Ni_Mg in MgO (charge -1, spin 1/2, about D2h symmetry, nucleus: Mg with 6 O at 1.99 to 2.12 Å, 4.23 Å from the atom with the most spin, mean of 2 alike) was studied in HSE06 (remark: the isotropic part lacks core polarization), where its A_iso(²⁵Mg) equals -0.53 MHz and its ²⁵Mg axial hyperfine parameter b (A∥ = a + 2b) equals -0.10 MHz.
An In atom (bonded to 6 O; 3.46 Å from the defect) at interstitial H (charge -1; as H on metal; nearest metals Ga at 1.6 Å, Ga at 1.9 Å, Zn at 3.1 Å, In at 3.1 Å and Ga at 3.4 Å) in amorphous 2:1:2 indium-gallium-zinc oxide was studied in r2SCAN (remark: not checked against measurements; a learned potential made the glass; usually not the lowest form at this charge; includes a lasting rearrangement of the glass; without the cell's charged background, about 0.2 eV higher per unit of positive charge; with the core hole its sign may differ), where its initial-state In 1s core-level binding energy shift relative to the In average in the defect-free film equals -0.17 eV and its initial-state contribution to the In 1s binding energy shift, referenced to the same atom with no defect present equals 0.48 eV.
A Co atom (in C5H5Co; bonded to 5 C, and to 4 Al of the surface) of the adsorbed product of the step CoCp2 → Co(C5H5)* + C5H5* on bare Al(111) (coverage 0.91 per nm²) was studied in RPBE ΔSCF on r²SCAN+rVV10 geometries (remark: its lab check passed, but had no case like this; its calibration, in a metal, may not carry over; the product may have lower forms; less sure for a transition metal in a compound), where its binding energy of the Co 2p3/2 photoemission line (zero at the Fermi level, calibrated using one measured line) equals 778.52 eV.
The band of the bend of OH bonded to Si (mixed with the Si-O stretch of OH bonded to Si; motion of the slab's own bonds; the 3rd highest in wavenumber of 3 such; 3 modes per cell) on a-SiO₂ (4.1 OH/nm²) (1.5 nm² cell) was studied in rev-vdW-DF2 (remark: such values missed their lab check in r2SCAN+rVV10; one small patch, and a learned potential made the glass; less sure, as it couples to atoms that were held), where its intensity-weighted band center in the harmonic approximation equals 837 cm⁻¹.
A Cl atom (bonded to Si; one of 2 alike) of intact adsorbed SiCl2 on (0001) surface of ruthenium with every fcc hollow occupied by one hydrogen atom (coverage 0.99 per nm²) was studied in RPBE ΔSCF on r²SCAN+rVV10 geometries (remark: not checked against measurements; a bond of the surface opens), where its ΔBE(Cl 2p3/2) vs. Cl bonded to Si in SiCl₂(g) (adsorbate-free surface work function Φ added) equals -2.35 eV.
A C atom (bonded to 3 H and C; one of 3 alike) of intact adsorbed (3-aminopropyl)triethoxysilane on bare Cu(111) slab (coverage 0.67 per nm²) was studied in r²SCAN+rVV10, where its min. C-H bond distance equals 1.09 Å, its maximum C–H bond length equals 1.10 Å, its carbon–carbon bond length equals 1.51 Å and its height relative to the topmost heavy atom of the surface before adsorption equals 3.5 Å.
Mn/Ni(111) (single adatom, 1.5% biaxial compression) was studied in r²SCAN+rVV10 (remark: not checked against measurements), where its hopping diffusion barrier E_hop along the lowest-barrier direction equals 0.067 eV.
Within RPBE//rev-vdW-DF2, the reaction SiI3N(C(CH3)(NCH(CH3)2))(CH(CH3)2)* → iPr-amd* + SiI3* on Co/Si-terminated CoSi2(110) (iPr-amd: N,N'-diisopropylacetamidinate) (remark: a lower, chelated state may have been missed; the reactant is unbound in this method, so this means little) is found to have a reaction barrier measured from the adsorbed reactant of 1.44 eV.
Within binary-encounter-Bethe (BEB) theory on G0W0 levels//ωB97X-D3(BJ), gaseous Mo(SiMe3)F5 (name: pentafluoro(trimethylsilyl)molybdenum) (remark: not checked against measurements) is found to have an electron-impact ionization rate constant (Maxwellian EEDF, Te = 2 eV) of 2.3e-16 m³/s, an electron-impact ionization rate constant (Maxwellian EEDF, Te = 3 eV) of 2.4e-15 m³/s, an electron-impact ionization rate constant (Maxwellian EEDF, Te = 5 eV) of 2e-14 m³/s and an electron-impact ionization rate constant (Maxwellian EEDF, Te = 10 eV) of 1.2e-13 m³/s.
Within collision-limit rate theory on ωB97M-V//ωB97X-D3(BJ), the gas-phase formation of ScH₃ and HBr from ScH₂Br and H₂ by protonolysis (remark: this method missed its lab check on rates; no saddle was found, and the real rate may be far lower) is found to have a log10 of the upper-bound bimolecular rate constant in cm³/(molecule·s) at 100 °C (high-pressure limit) of -39.0, a log10 of the upper-bound bimolecular rate constant in cm³/(molecule·s) at 200 °C (high-pressure limit) of -32.6, a log10 of the upper-bound bimolecular rate constant in cm³/(molecule·s) at 300 °C (high-pressure limit) of -28.5 and a log10 of the upper-bound bimolecular rate constant in cm³/(molecule·s) at 400 °C (high-pressure limit) of -25.6.
Within r2SCAN, a freestanding 1.83-nm-thick (001)-oriented thin film of ZrSi₂ in No. 63 (10 atomic layers, 300 K, current along [1-10]) (remark: not checked against measurements) is found to have a ballistic-limit G/W (chemical potential shift Δμ = -0.2 eV) of 6.15 G₀/nm, a ballistic-limit G/W (chemical potential shift Δμ = -0.1 eV) of 5.67 G₀/nm, a ballistic-limit G/W (chemical potential shift Δμ = +0.1 eV) of 2.71 G₀/nm and a ballistic-limit G/W (chemical potential shift Δμ = +0.2 eV) of 1.83 G₀/nm.
An O atom (bonded to 3 Ga; 3.37 Å from the defect) at interstitial H (charge +1; as a hydroxyl; nearest metals Ga at 2.4 Å, Ga at 2.5 Å, Ga at 2.6 Å, Ga at 3.0 Å and Ga at 3.4 Å) in amorphous In-Ga oxide (In:Ga = 1:5) was studied in LAK on r²SCAN geometries (remark: such values missed their lab check; a learned potential made the glass), where its C_Q(¹⁷O) equals 4.16 MHz.